Calculated properties

wurtzite AlN, complex of an Al vacancy and a H interstitial, charge +1, spin 3/2, about Cs symmetry, nucleus: Al with 4 N at 1.87 to 1.89 Å, 1.89 Å from the atom with the most spin, mean of 2 alike | DFT-HSE06 (remark: a state with opposed spins is lower; the ground state is unsure; the isotropic part lacks core polarization) | isotropic ²⁷Al hyperfine coupling a -9.65 MHz | axial ²⁷Al hyperfine coupling b (A∥ = a + 2b) 0.30 MHz
alpha-Al2O3 (R-3c), interstitial Cu, charge +2, spin 1/2, about Ci symmetry, nucleus: Al with 6 O at 1.81 to 2.07 Å, 2.83 Å from the atom with the most spin, mean of 2 alike | r2SCAN on HSE06 geometries (remark: the isotropic part lacks core polarization) | isotropic ²⁷Al hyperfine coupling a -2.62 MHz | axial ²⁷Al hyperfine coupling b (A∥ = a + 2b) 0.64 MHz